DFT results

Crystal, Symmetry, Functional, Result
Sb2Po2Se, R-3m, r2SCAN+rVV10, volume-normalized absorption cross section of a small nanosphere in water (400–700 nm) 6.9 μm²/μm³; volume-normalized absorption cross section of a small nanosphere in water (700–1350 nm) 1.5 μm²/μm³
MgNi2IrB, P4/mmm, DFT-r2SCAN, Mg-site V_zz 1.28 ×10²¹ V/m²; η_Q(Mg) 0.00; absolute value of eQV_zz/h at the magnesium nucleus 6.14 MHz; maximum magnesium nuclear quadrupole resonance (NQR) frequency 1.84 MHz; Ni-site V_zz 3.54 ×10²¹ V/m²; η_Q(Ni) 0.47
ZrMgY2N, "P4/mmm, No. 123", DFT-r2SCAN, worst-axis ρ_0λ 19.1 ×10⁻¹⁶ Ω m²
Zn2EuGe2, "P4/nmm, No. 129", DFT-r2SCAN, electronic density of states at the Fermi level N(E_F) 0.29 per eV per atom